Calculated properties

According to r²SCAN, a (103) slab of Ni15Zn4Ge [P4/mmm] has a surface energy of 2.30 J/m². According to r²SCAN, BiInTeO6 [P-31c] has a calculated band gap of 2.63 eV. At the r2SCAN+rVV10 level, a (102) slab of ordered Hg0.75Cd0.25Te [I-42m] shows a surface energy of 0.29 J/m². According to r²SCAN, a (021) slab of Gd24Ga7SbO48 [Cm] has a surface energy of 0.99 J/m². At the HSE06 level, MgZrCl6 [P-31c] shows a calculated least direct gap of 4.88 eV and a calculated band gap with spin-orbit coupling of 4.83 eV. At the r²SCAN level, ordered Mg0.5Cd0.5SnAs2 [I-4] shows a magnetic moment of 0.00 μB per atom. At the r²SCAN level, Co2Ir3 [R-3m] shows a largest atomic moment of 2.01 μB, a magnetisation of 0.00 T, a size of the spin polarisation at Fermi level of 0.00 % and a lead of parallel spins over the best other order of -32 meV per magnetic atom. At the r²SCAN level, BiPtSe [P213] shows a formation energy of -0.39 eV per atom. At the r2SCAN+rVV10 level, Ga15MoSe40 [P1] shows a formation energy of -0.43 eV per atom. According to LDA, Mo2GaC MAX phase [P63/mmc] has a formation energy of -0.19 eV per atom. According to r²SCAN, interstitial H in In2Al4O9 [P-3c1] has a volume that one added H atom takes up of 8.2 Å³ and a change of the cell's net moment with one H atom added of 0.00 μB. At the r²SCAN level, LiCePd2As2 [P-3m1] shows a shear modulus of 33 GPa and a Young's modulus of 89 GPa. According to r²SCAN, La17CrSn6O36 [P1] has a density of 5.96 g/cm³, an energy above competing phases of 134 meV/atom and a cohesive energy of 6.26 eV/atom. At the r²SCAN level, interstitial Be in Sr4Bi6O19 [I23] (remark: may include the filling of a band, with the framework broken) shows a binding energy of one added Be atom of 3.73 eV. At the r2SCAN+rVV10 level, the (010) surface of KCu2NbSe4 [Ama2] shows an ionization energy of 4.57 eV. According to r2SCAN+rVV10, magnesium tetraphosphide [P21/c] has a calculated band gap of 0.70 eV.